Simulation summary

the gas-phase reaction CuCp(vtms) → CuCp + SiMe3(vinyl), vtms: vinyltrimethylsilane | CCSD(T)//PBE0-D3(BJ) | bond dissociation enthalpy at 298 K 211.2 kJ/mol
gas-phase reaction BMe2Br → BMeBr + Me | ωB97M-V//PBE0-D3(BJ) (remark: not checked against measurements) | bond dissociation enthalpy at 298 K 446.7 kJ/mol | Gibbs energy of reaction at 298 K and 1 bar 397 kJ/mol | Gibbs energy of reaction at 500 K and 1 bar 363 kJ/mol | Gibbs energy of reaction at 700 K and 1 bar 329 kJ/mol
the gas-phase reaction Zn(acac)2(OMe2) → Zn(acac)2 + Me2O, acac: acetylacetonato | ωB97M-V//PBE0-D3(BJ) (remark: not checked against measurements; a ligand is only loosely held) | bond dissociation enthalpy at 298 K 25.9 kJ/mol | Gibbs energy of reaction at 298 K and 1 bar -17 kJ/mol | Gibbs energy of reaction at 500 K and 1 bar -50 kJ/mol | Gibbs energy of reaction at 700 K and 1 bar -82 kJ/mol
gas-phase reaction Zr(NMe2)3(NSi2H6) → Zr(NMe2)3 + NSi2H6, NSi2H6: disilylamido | r²SCAN-D4//PBE0-D3(BJ) (remark: not checked against measurements) | bond dissociation enthalpy at 298 K 439.8 kJ/mol
gas-phase reaction HfCl3(OSiH3) → HfCl2(OSiH3) + Cl | CCSD(T)//PBE0-D3(BJ) (remark: not checked against measurements) | bond dissociation enthalpy at 298 K 507.4 kJ/mol
the gas-phase reaction Ta(NMe2)3 → Ta(NMe2)2 + NMe2 | ωB97M(2)//PBE0-D3(BJ) (remark: not checked against measurements) | bond dissociation enthalpy at 298 K 370.6 kJ/mol
gas-phase reaction NbF5(PMe3) → NbF5 + PMe3 | ωB97M-V//PBE0-D3(BJ) (remark: not checked against measurements) | bond dissociation enthalpy at 298 K 107.7 kJ/mol | Gibbs energy of reaction at 298 K and 1 bar 66 kJ/mol | Gibbs energy of reaction at 500 K and 1 bar 35 kJ/mol | Gibbs energy of reaction at 700 K and 1 bar 5 kJ/mol
gas-phase reaction ZnMe(NC4H8) → ZnMe + NC4H8, NC4H8: pyrrolidino | PBE0-D3(BJ) (remark: not checked against measurements) | bond dissociation enthalpy at 298 K 266.5 kJ/mol | reaction entropy at 298 K and 1 bar 154 J/(mol K)
gas-phase reaction Se(OH)2 → Se(OH) + OH | PBE0-D3(BJ) (remark: not checked against measurements) | bond dissociation enthalpy at 298 K 281.3 kJ/mol | reaction entropy at 298 K and 1 bar 152 J/(mol K)
gas-phase reaction SiH(OMe)3 → SiH(OMe)2 + OMe | PBE0-D3(BJ) (remark: not checked against measurements) | bond dissociation enthalpy at 298 K 475.9 kJ/mol | reaction entropy at 298 K and 1 bar 177 J/(mol K)
gas-phase reaction Ta(NtBu)H3 → Ta(NtBu)H2 + H | CCSD(T)//PBE0-D3(BJ) (remark: not checked against measurements) | bond dissociation enthalpy at 298 K 338.0 kJ/mol
gas-phase reaction SnCl3(OEt) → SnCl3 + OEt | ωB97M(2)//PBE0-D3(BJ) (remark: not checked against measurements) | bond dissociation enthalpy at 298 K 313.0 kJ/mol
gas-phase reaction IrCp(CO)(PEt3) → IrCp(PEt3) + CO | r²SCAN-D4//PBE0-D3(BJ) (remark: not checked against measurements; a species has a lower, rearranged form) | bond dissociation enthalpy at 298 K 325.8 kJ/mol
gas-phase reaction Hf(SiH3)(NMe2)3 → Hf(SiH3)(NMe2)2 + NMe2 | r²SCAN-D4//PBE0-D3(BJ) (remark: not checked against measurements) | bond dissociation enthalpy at 298 K 395.2 kJ/mol
gas-phase reaction ZnCl(OH) → Zn(OH) + Cl | ωB97M-V//PBE0-D3(BJ) | bond dissociation enthalpy at 298 K 439.5 kJ/mol | Gibbs energy of reaction at 298 K and 1 bar 401 kJ/mol | Gibbs energy of reaction at 500 K and 1 bar 374 kJ/mol | Gibbs energy of reaction at 700 K and 1 bar 348 kJ/mol
gas-phase reaction SiH2(OMe2) → SiH2 + Me2O | CCSD(T)//PBE0-D3(BJ) (remark: not checked against measurements) | bond dissociation enthalpy at 298 K 82.0 kJ/mol
gas-phase reaction YCp2(iBu) → YCp2 + iBu | ωB97M-V//PBE0-D3(BJ) (remark: not checked against measurements) | bond dissociation enthalpy at 298 K 296.2 kJ/mol | Gibbs energy of reaction at 298 K and 1 bar 232 kJ/mol | Gibbs energy of reaction at 500 K and 1 bar 186 kJ/mol | Gibbs energy of reaction at 700 K and 1 bar 142 kJ/mol
gas-phase reaction P(NMe2) → P + NMe2 | ωB97M-V//PBE0-D3(BJ) in PySCF (remark: not checked against measurements) | bond dissociation enthalpy at 298 K 295.9 kJ/mol
the gas-phase reaction P(iBu)Cl2 → PCl2 + iBu | r²SCAN-D4//PBE0-D3(BJ) | bond dissociation enthalpy at 298 K 258.8 kJ/mol
gas-phase reaction Pd(CO)2 → Pd(CO) + CO | CCSD(T)//PBE0-D3(BJ) (remark: not checked against measurements) | bond dissociation enthalpy at 298 K 136.3 kJ/mol
gas-phase reaction SiH3(GeH3) → SiH3 + GeH3 | ωB97M-V//PBE0-D3(BJ) | bond dissociation enthalpy at 298 K 303.9 kJ/mol | Gibbs energy of reaction at 298 K and 1 bar 258 kJ/mol | Gibbs energy of reaction at 500 K and 1 bar 226 kJ/mol | Gibbs energy of reaction at 700 K and 1 bar 196 kJ/mol
the gas-phase reaction Cr(C6H6)(CO)3 → Cr(CO)3 + C6H6 | r²SCAN-D4//PBE0-D3(BJ) (remark: not checked against measurements; a ground state's spin is unsure) | bond dissociation enthalpy at 298 K 308.3 kJ/mol
gas-phase reaction PMe2Br → PMe2 + Br | PBE0-D3(BJ) | bond dissociation enthalpy at 298 K 291.4 kJ/mol | reaction entropy at 298 K and 1 bar 133 J/(mol K)
gas-phase reaction LaCp3(NCMe) → LaCp3 + MeCN, NCMe: acetonitrile | r²SCAN-D4//PBE0-D3(BJ) (remark: not checked against measurements) | bond dissociation enthalpy at 298 K 65.9 kJ/mol
gas-phase reaction GaH3(PMe3) → GaH3 + PMe3 | r²SCAN-D4//PBE0-D3(BJ) (remark: this method missed its lab check) | bond dissociation enthalpy at 298 K 110.1 kJ/mol
gas-phase reaction MoCl → Mo + Cl | r²SCAN-D4//PBE0-D3(BJ) | bond dissociation enthalpy at 298 K 368.3 kJ/mol
gas-phase reaction GeCl3(acac) → GeCl2(acac) + Cl, acac: acetylacetonato | ωB97M(2)//PBE0-D3(BJ) | bond dissociation enthalpy at 298 K 344.3 kJ/mol
gas-phase reaction ZrMe3 → ZrMe2 + Me | PBE0-D3(BJ) (remark: not checked against measurements; a ground state's spin is unsure) | bond dissociation enthalpy at 298 K 310.2 kJ/mol | reaction entropy at 298 K and 1 bar 134 J/(mol K)
gas-phase reaction Hf(vinyl)Cl3 → HfCl3 + vinyl | ωB97M-V//PBE0-D3(BJ) (remark: not checked against measurements) | bond dissociation enthalpy at 298 K 355.6 kJ/mol | Gibbs energy of reaction at 298 K and 1 bar 307 kJ/mol | Gibbs energy of reaction at 500 K and 1 bar 274 kJ/mol | Gibbs energy of reaction at 700 K and 1 bar 241 kJ/mol
gas-phase reaction TiCl3(OAc) → TiCl3 + OAc | ωB97M-V//PBE0-D3(BJ) (remark: not checked against measurements) | bond dissociation enthalpy at 298 K 376.6 kJ/mol | Gibbs energy of reaction at 298 K and 1 bar 323 kJ/mol | Gibbs energy of reaction at 500 K and 1 bar 285 kJ/mol | Gibbs energy of reaction at 700 K and 1 bar 248 kJ/mol
gas-phase reaction Sn(iPr-fmd)2 → Sn(iPr-fmd) + iPr-fmd, iPr-fmd: N,N'-diisopropylformamidinato | ωB97M-V//PBE0-D3(BJ) (remark: not checked against measurements) | bond dissociation enthalpy at 298 K 309.6 kJ/mol | Gibbs energy of reaction at 298 K and 1 bar 243 kJ/mol | Gibbs energy of reaction at 500 K and 1 bar 197 kJ/mol | Gibbs energy of reaction at 700 K and 1 bar 150 kJ/mol
gas-phase reaction YCp2(vinyl) → YCp2 + vinyl | CCSD(T)//PBE0-D3(BJ) (remark: not checked against measurements; the program warned about an electronic state) | bond dissociation enthalpy at 298 K 345.9 kJ/mol